mTASK run on PNO2Br6 (space group C2/m) (remark: doubtful) finished: hole conductivity effective mass (directional harmonic mean) = 0.995 mₑ
r²SCAN+D3(BJ)-ATM run on B₆AsP₃Sb₂ (space group P1, No. 1) finished: hole conductivity effective mass (directional harmonic mean) = 0.253 mₑ
SCAN+rVV10 run on Pb₂AlNbO₆ (lead aluminum niobium oxide) (space group Pmm2, No. 25) finished: hole conductivity effective mass (directional harmonic mean) = 0.497 mₑ
PBEsol run on Rb₂ZrF₄Cl₂ (space group C2/m, No. 12) (remark: doubtful: two programs disagree under PBEsol) finished: hole conductivity effective mass (directional harmonic mean) = 5.985 mₑ
LDA run on Ba₂AlTaO₆ (barium aluminum tantalum oxide) (space group Fm-3m, No. 225) finished: hole conductivity effective mass (directional harmonic mean) = 1.128 mₑ, highest Gamma-point phonon wavenumber of the calculated cell = 794.3 cm-1
r2SCAN run on Sc₄FeRu₃In₄ intermetallic (space group Imm2, No. 44) (remark: doubtful: the gap is so narrow that the bands may be inverted) finished: hole conductivity effective mass (directional harmonic mean) = 0.355 mₑ
rev-vdW-DF2 run on MgTlInSnS4 (space group I222) finished: hole conductivity effective mass (directional harmonic mean) = 0.494 mₑ
r2SCAN run on Ba₄H₄AtCl₃ (space group I4mm, No. 107) finished: hole conductivity effective mass (directional harmonic mean) = 0.997 mₑ, highest Gamma-point phonon wavenumber of the calculated cell = 911.3 cm-1, ΔH_mix relative to BaHAt (P4/nmm) and BaHCl (P4/nmm) = 43.64 meV per atom
PBEsol run on NaSrP (space group P-62m), on the lattice of NaBaP finished: hole conductivity effective mass (directional harmonic mean) = 0.278 mₑ
PBEsol run on AgAlGeS₄ (space group I-4, No. 82) finished: hole conductivity effective mass (directional harmonic mean) = 1.212 mₑ, shear modulus (VRH average) = 18.85 GPa, Young's modulus E in the Hill approximation = 48.67 GPa, C11 = 55.80 GPa, C12 = 20.87 GPa
HSE06 run on ordered Mg₂Ta₀.₅Nb₀.₅N₃ (space group Cm, No. 8) finished: hole conductivity effective mass (directional harmonic mean) = 1.778 mₑ
PBEsol run on Sc2InF7 (space group Cmmm) finished: hole conductivity effective mass (directional harmonic mean) = 2.961 mₑ, shear modulus (VRH average) = 35.46 GPa, Young's modulus E in the Hill approximation = 93.16 GPa, Poisson's ratio νH in the Hill approximation = 0.314, speed of sound (longitudinal, polycrystalline) = 5.740 km/s, polycrystalline transverse sound velocity = 2.992 km/s
HSE06 run on Sr₂ScBiO₆ (strontium scandium bismuth oxide) (space group R-3, No. 148) (remark: doubtful) finished: hole conductivity effective mass (directional harmonic mean) = 1.148 mₑ
r2SCAN run on CdMgZnSSe₂ (space group Cc, No. 9) finished: hole conductivity effective mass (directional harmonic mean) = 0.411 mₑ, highest Gamma-point phonon wavenumber of the calculated cell = 340.0 cm-1, ΔH_mix relative to CdZn₂SSe₂ (Imm2) and CdMg₂SSe₂ (Imm2) = 4.923 meV per atom
LDA run on Hf₂N₂S (space group P6₃/mmc, No. 194) finished: hole conductivity effective mass (directional harmonic mean) = 0.424 mₑ
r2SCAN run on BaGe₂O₃ (space group Imma, No. 74) finished: hole conductivity effective mass (directional harmonic mean) = 0.505 mₑ
r2SCAN run on IrPTe (space group P213) finished: hole conductivity effective mass (directional harmonic mean) = 0.349 mₑ, shear modulus (VRH average) = 114.0 GPa, Young's modulus E in the Hill approximation = 278.9 GPa, C11 = 366.1 GPa, C12 = 69.55 GPa
AM05 run on Cs₂PdCl₄ (cesium palladium chloride) (space group P4/mmm, No. 123) (remark: doubtful) finished: hole conductivity effective mass (directional harmonic mean) = 4.591 mₑ
PBEsol run on Ba₂CdO₃ (barium cadmium oxide) (space group Immm, No. 71) (remark: doubtful) finished: hole conductivity effective mass (directional harmonic mean) = 0.953 mₑ
MGGAC run on Ca₂CuO₂Cl (space group R-3m, No. 166) finished: hole conductivity effective mass (directional harmonic mean) = 3.499 mₑ
MS1 run on CsRbTe (cesium rubidium telluride) (space group F-43m, No. 216) (remark: doubtful) finished: hole conductivity effective mass (directional harmonic mean) = 2.458 mₑ
PBEsol run on ScSeF (space group P4/nmm, No. 129) finished: hole conductivity effective mass (directional harmonic mean) = 0.430 mₑ, shear modulus (VRH average) = 56.85 GPa, Young's modulus E in the Hill approximation = 145.9 GPa, C11 = 179.9 GPa, C12 = 91.12 GPa
rVV10 run on TlIn₃H₄Se₄ (space group P1, No. 1) finished: hole conductivity effective mass (directional harmonic mean) = 1.699 mₑ
BLYP run on CsRbH4As2 (space group Pm) finished: hole conductivity effective mass (directional harmonic mean) = 0.646 mₑ
rVV10 run on PtO₂F₂ (space group P-1, No. 2) finished: hole conductivity effective mass (directional harmonic mean) = 3.158 mₑ, shear modulus (VRH average) = 16.89 GPa, Young's modulus E in the Hill approximation = 43.79 GPa, Poisson's ratio νH in the Hill approximation = 0.296
r2SCAN run on SrAl₂O₄ (strontium aluminum oxide) (space group Pnma, No. 62) finished: hole conductivity effective mass (directional harmonic mean) = 1.251 mₑ
r2SCAN run on Li₂BiSbTe₄ (space group P2/m, No. 10) (remark: doubtful) finished: hole conductivity effective mass (directional harmonic mean) = 0.691 mₑ
LDA run on Au4Se4BrCl3 (space group P1) finished: hole conductivity effective mass (directional harmonic mean) = 1.369 mₑ
PBEsol run on BaMgTl₂Cl₆ (barium magnesium thallium chloride) (space group R-3, No. 148) finished: hole conductivity effective mass (directional harmonic mean) = 1.838 mₑ
optPBE-vdW run on SrAl₂P₂ (strontium aluminum phosphide) (space group P6₃/mmc, No. 194) finished: hole conductivity effective mass (directional harmonic mean) = 0.212 mₑ
PBEsol run on Hf₂N₂Se (space group P6₃/mmc, No. 194) finished: hole conductivity effective mass (directional harmonic mean) = 0.389 mₑ, shear modulus (VRH average) = 79.20 GPa, Young's modulus E in the Hill approximation = 206.2 GPa, total-energy difference E − E_P-3m1 = -15.83 meV per atom, Poisson's ratio νH in the Hill approximation = 0.302
rVV10 run on Na₆AsPS₈ (space group Pm, No. 6) (remark: doubtful) finished: hole conductivity effective mass (directional harmonic mean) = 4.057 mₑ